Calculated properties

When a Ga atom (neighbours O at 1.81, 1.84, 1.89 and 1.91 Å; nearest metal Ga at 3.01 Å; 6.8 Å from the defect) at an O vacancy holding one H (charge 0; as H on metal; the missing O was bonded to 1 In and 2 Ga; nearest metals Ga at 1.6 Å, In at 2.1 Å, Ga at 2.4 Å, In at 3.5 Å and Zn at 3.5 Å) in underdense amorphous InGaZnO4 of density 5.53 g/cm³ is calculated with r2SCAN meta-GGA (remark: a learned potential made the glass; this form is never the stable one in HSE06), the net s spin on the atom (in its PAW sphere) is 0.002 electrons, the net p spin on the atom (in its PAW sphere) is 0.003 electrons and the net d spin on the atom (in its PAW sphere) is 0.002 electrons.